Computed values

- ordered ScIn0.5Ga0.5O3 [#164]: PBEsol volume 12 Å³/atom
- La5YAu4Ag2 [#107]: r²SCAN+SOC volume 26 Å³/atom
- TiCu2Al [Fm-3m]: PET-OMat-S (machine-learned potential) energy of formation -0.3 eV/atom
- W3Zn2CdGa6 [#69]: r2SCAN lowest optical phonon at the zone centre (negative if imaginary) 61.73 cm⁻¹
- ordered Ba1.5Sr0.5CoPdN [#69]: SG4 density of states within about 0.4 eV of the Fermi level 0.492 states/eV per atom
- RuBiSe [#14]: r2SCAN mean electron mass 0.49 m_e
- Li3YP2 [#164]: PBEsol energy of formation -1.0 eV/atom
- Ba2PdAuP2 [P-6m2]: rev-vdW-DF2 shear modulus (Hill average) 35.59 GPa, Young's modulus (Hill average) 90.53 GPa, elastic constant C11 127.0 GPa, elastic constant C12 54.99 GPa, elastic constant C13 33.95 GPa, elastic constant C33 102.8 GPa
- ScCuZn2 [#225]: HSE06 (remark: doubtful: it includes the strain energy of another functional's geometry) energy of formation -0.2 eV/atom
- ordered MgS0.2Se0.2Te0.6 [#160]: r²SCAN+D3(BJ)-ATM hole mass (harmonic mean over directions) 0.590 m_e
- BaCu2S2 [#141], -1% (001) biaxial strain: PBEsol energy relative to the unstrained cell 1.075 meV/atom, mean in-plane stress, positive in tension -0.736 GPa
- Au3Al [#123]: r2SCAN resistivity times mean free path, ρλ (along c) 8.608 10⁻¹⁶ Ω m²
- ZrO2 [#137], -1% (100) biaxial strain: DD-r²SCANH calculated band gap 6.2 eV; vs experiment: unstrained ZrO2 (tetragonal, P42/nmc): band gap 5.8 eV
- Mn5SbTe2 [#139]: LDA net moment 1.3 μB/atom
- CuSbS [#31]: r2SCAN volume 20 Å³/atom
- Al4NP2As [#160]: LDA elastic constant C44 40.77 GPa, Poisson's ratio (Hill average) 0.307, Vickers hardness (empirical estimate) 6.332 GPa, longitudinal speed of sound in a polycrystal 7.078 km/s, transverse speed of sound in a polycrystal 3.737 km/s, elastic Debye temperature 475.6 K
- Pb2SnBr6 [R-3m], at 1 GPa: r²SCAN+rVV10 calculated band gap 2.3 eV
- WMoSi3C5 [#160]: HSE12s density of states within about 0.2 eV of the Fermi level 0.259 states/eV per atom
- YZrSn4 [#216]: SOGGA11 energy of formation -0.2 eV/atom
- ordered Ga0.4Al0.6P [#119]: HSE06 calculated smallest direct gap 2.305 eV
- Ti3ZnC [P63/mmc]: r2SCAN resistivity from phonons at 300 K (in the basal plane) 124.7 μΩ cm, resistivity from phonons at 300 K (along c) 44.83 μΩ cm, electron-phonon coupling constant λ 0.491, electrons' mean free path at 300 K 3.927 nm
- Bi3O4Cl [#123]: CAM-B3LYP calculated band gap 4.7 eV; vs experiment: Bi3O4Cl (C2/c): optical gap 2.79 eV (powder, indirect)
- ordered Cs0.5Rb1.5Te0.5Se0.5 [#24]: HSE06 volume 50 Å³/atom
- Cs3InP2 [Ibam]: r2SCAN energy of formation -0.5 eV/atom
- MgCdO2 [R-3m]: rev-vdW-DF2 volume 11 Å³/atom
- Hf2SnGeO8 [Cmm2]: AM05 calculated smallest direct gap 2.515 eV
- ScIrSi [#189]: SevenNet-l3i5 (machine-learned potential) volume 16 Å³/atom
- H2AsPZrO6 [#156]: rVV10 (remark: doubtful: two programs disagree under rVV10) mean electron mass 0.95 m_e
- LiCd2InS4 [#121]: r2SCAN mean electron mass 0.23 m_e
- Sr2AgAuO4 [C2/m]: r2SCAN (remark: doubtful) static permittivity 16
- Ru3Pt [#221]: HSE06 (remark: without LO-TO splitting) top optical phonon 193 cm-1
- HgSe [#154], -1.5% uniaxial strain parallel to [1-100]: HSE06 lowest optical phonon at the zone centre (negative if imaginary) 28.39 cm⁻¹